Computed values

We ran HSE on orthorhombic Au$_2$TlNaI$_4$ [I222, No. 23] and found that its calculated band gap E$_g$ is 3.36 eV.
We ran PBE0 on trigonal Al$_2$In$_4$NAs$_5$ [P3m1, No. 156] (-2% biaxial strain in the (0001) plane) (remark: doubtful: the run may have ended in a false, metastable or unconverged electronic or spin state) and found that its calculated band gap E$_g$ is 0.58 eV.
We ran MS-B86bl on tetragonal Ag$_3$PdSc$_4$ [P4/mmm, No. 123] and found that its calculated band gap E$_g$ is 0.00 eV.
When monoclinic Pd$_4$Mn$_3$Fe$_2$ [C2/m, No. 12] is calculated with HSE (remark: not the ground state; doubtful: it includes the strain energy of another functional's geometry), the ΔH$_f$ is -0.32 eV atom⁻¹.
We ran GGA-PBEsol on orthorhombic FeGeO$_3$ [Cmcm, No. 63] and found that its total magnetic moment per atom is 0.80 Bohr magnetons per atom.
When hexagonal GaMg$_2$ [P$\bar{6}$2c, No. 190] is calculated with HSE, the calculated band gap E$_g$ is 0.00 eV.
We ran LDA on tetragonal Al$_4$Fe$_3$ [I4/mmm, No. 139] and found that its total magnetic moment per atom is 0.48 Bohr magnetons per atom.
When monoclinic Ni$_8$Pt$_2$Co [C2/m, No. 12] (-0.5% biaxial strain in the (010) plane) is calculated with EAM (force field), the energy relative to the unstrained structure is 0.342 meV atom⁻¹ and the average in-plane stress (σ$_{xx}$ + σ$_{yy}$)/2 (tensile > 0) is -0.973 GPa.
We ran HSE on Ba2TlVO6 [R-3] (remark: doubtful) and found that its volume per atom is 13.8 Å3/atom.
When hexagonal BCl$_3$ [P6$_3$/m, No. 176] (at 8 GPa) is calculated with r2SCAN+D3(BJ), the volume per atom is 18.1 Å3/atom.
When triclinic C$_7$H$_6$N$_4$Se [P$\bar{1}$, No. 2] is calculated with r2SCAN+D3(BJ), the volume per atom is 10.9 Å3/atom.
When tetragonal Ag$_2$MgF$_{12}$ [P$\bar{4}$m2, No. 115] is calculated with SevenNet-l3i5+D3(BJ) (machine-learned potential) (remark: doubtful: it relaxed to a cell whose proportions differ from the given one's by over 8%; without LO-TO splitting), the maximum zone-center phonon frequency (no LO-TO splitting) is 543 cm-1.
When NiS2 [P63mc] is calculated with r²SCAN, the density of electronic states g(E) within roughly 0.2 eV on either side of the Fermi level is 0.314 states/eV per atom.
When tetragonal Pt$_3$MoTi$_4$ [P4/mmm, No. 123] is calculated with GGA-PBEsol, the density of electronic states g(E) within roughly 0.2 eV on either side of the Fermi level is 1.085 states/eV per atom.
When Hf3ZrRu4 [Pmmm] is calculated with r²SCAN, the volume per atom is 17.0 Å3/atom.
When C6H12N2PdS4 [P-1] (-3% biaxial strain in the (100) plane) is calculated with r2SCAN+D3(BJ), the volume per atom is 10.8 Å3/atom.
We ran r²SCAN on monoclinic WSrAs$_3$ [C2/m, No. 12] and found that its ΔH$_f$ is -0.29 eV atom⁻¹.
We ran r²SCAN on tetragonal Fe$_4$WTi$_5$ [P4/mmm, No. 123] (at 4 GPa) and found that its volume per atom is 13.1 Å3/atom.
When tetragonal PbAgOBr [P4/nmm, No. 129] (at 4 GPa) is calculated with r2SCAN+rVV10, the change in cell volume is -14.71 %.
We ran revTPSS on hexagonal AlRbSbH [P6$_3$mc, No. 186] and found that its directionally averaged hole effective mass (harmonic mean) is 0.271 m₀.
When trigonal AlK$_2$F$_6$ [P$\bar{3}$m1, No. 164] (at 15 GPa) is calculated with GGA-PBEsol, the volume per atom is 10.9 Å3/atom.
When monoclinic Ni$_3$CoCa$_2$ [C2/m, No. 12] is calculated with LDA, the density of electronic states g(E) within roughly 0.4 eV on either side of the Fermi level is 1.133 states/eV per atom and the maximum local spin moment is 0.422 μ_B.
We ran revTPSS on trigonal Al$_8$P$_3$Sb$_5$ [P3m1, No. 156] and found that its calculated lowest direct band-gap energy E$_{dir}$ is 0.263 eV.
We ran GGA-PBEsol on trigonal NaKCsAs [P$\bar{3}$m1, No. 164] and found that its bulk modulus B is 13 GPa.